Computed values

With PET-OMAD-S (machine-learned potential), we obtain for tetragonal CsKBrI [#99] a formation energy of -1.72 eV per atom. Calculations on orthorhombic In3Al2Sb5 [#44] with DFT-r2SCAN yield a formation energy of -0.24 eV per atom. With DFT-PBEsol, we obtain for rhombohedral PbAl2ZrO6 [#155] (remark: doubtful: it includes the strain energy of another functional's geometry) a formation energy of -2.71 eV per atom. With DFT-PBEsol, we obtain for orthorhombic Sr2CaFeO4 [#47] a formation energy of -2.27 eV per atom. Calculations on cubic Cr7Hg4Zn2Al2 [#227] with DFT-PBE yield a formation energy of 0.32 eV per atom. Calculations on monoclinic Zn3S2Se [#8] with PBEsol+D3(BJ) (remark: doubtful: it includes the strain energy of another functional's geometry) yield a formation energy of -0.77 eV per atom. With DFT-PBE, we obtain for hexagonal TiNbCN [#187] a formation energy of -0.94 eV per atom. Calculations on Sn3PtS8 [R-3m] with DFT-PBE yield a formation energy of -0.38 eV per atom. With DFT-PBE, we obtain for Mg6Zn2PN [P4/mmm] a formation energy of -0.10 eV per atom. With DFT (LDA), we obtain for a 2D sheet of WTiTe4 (remark: doubtful: it includes the strain energy of another functional's geometry) a formation energy of -0.19 eV per atom. Calculations on LiMo3Te6 [P-3m1] with vdW-DF-C09 yield a formation energy of -0.13 eV per atom. With WC, we obtain for rhombohedral SbFeO3 [#161] (remark: not the ground state; doubtful: it includes the strain energy of another functional's geometry) a formation energy of -1.16 eV per atom.